First-principles data

1. HfO2 [Pca21], N on O's site next to N on O's site, charge +3, spin 1/2, on the O site with 3 Hf at a mean 2.10 Å and the O site with 4 Hf at a mean 2.18 Å, about C1 symmetry, nucleus: O with 3 Hf at 1.96 to 2.12 Å, 3.06 Å from the atom with the most spin: r2SCAN on HSE06 geometries (remark: the electron may be partly the host's own) local spin population from Voronoi analysis 0.027 electrons
2. 4H-SiC [P63mc], Be on Si's site next to vanadium (V, which isn't a vacancy) on Si's site, 4H polytype, charge 0, spin 1/2, on the hexagonal site of Si and the quasi-cubic site of Si, about C1 symmetry, nucleus: V with 4 C at 1.85 to 1.97 Å, part of the defect, 4.45 Å from the atom with the most spin: DD-PBE0 on HSE06 geometries local spin population from Voronoi analysis 0.011 electrons